- orthorhombic KAgCuNbSe$_{4}$ (Ama2, #40): HSE06 hybrid DFT theoretical smallest direct gap 2.20 eV, theoretical band-gap energy (incl. SOC) 2.16 eV
- (112) orthorhombic Y$_{2}$Pt surface (Pnma, #62): r2SCAN meta-GGA work function 3.35 eV
- trigonal V$_{2}$Cd$_{2}$C (P$\bar{3}$m1, #164): r2SCAN meta-GGA ΔH$_{f}$ -0.30 eV atom⁻¹
- Ti8N7 (C2/m): r2SCAN meta-GGA mean atomic volume 10.1 Å³ per atom
- Li2Pd2In (P-3m1): r²SCAN+rVV10 total magnetic moment per atom 0.00 μB/atom
- (10$\bar{1}$0) hexagonal CaInPTe surface (P6$_{3}$mc, #186): r²SCAN+rVV10 ionisation energy 4.72 eV
- sulvanite-type copper tantalum selenide: r2SCAN meta-GGA total magnetic moment per atom 0.00 μB/atom
- triclinic Be$_{7}$H$_{4}$Te$_{5}$ (P1, #1): r²SCAN+rVV10 decomposition energy ΔE$_{d}$ (compound minus competing phases) 8 meV/atom
- wurtzite magnesium selenide (P6$_{3}$mc, #186): EOM-CCSD average transition energy of the F-center absorption band at the EOM-CCSD level 2.99 eV, photon energy hν of the lowest F-centre band component (EOM-CCSD) 2.78 eV, energy splitting ΔE of the F center's optical absorption band in EOM-CCSD 0.62 eV
- monoclinic La$_{5}$Co$_{21}$B$_{3}$ (Cm, #8): r2SCAN meta-GGA crystal density 8.21 g cm⁻³, decomposition energy ΔE$_{d}$ (compound minus competing phases) 126 meV/atom, cohesive energy 4.75 eV atom⁻¹, electronic DOS g(E$_{F}$) 0.68 per eV per atom
- hexagonal CaMgTeSe (P6$_{3}$mc, #186): HSE06 hybrid DFT theoretical bandgap 2.52 eV
- monoclinic Nb$_{10}$Zn$_{2}$C$_{7}$ (Pm, #6): r2SCAN meta-GGA rigidity modulus 126 GPa, Young's modulus E 314 GPa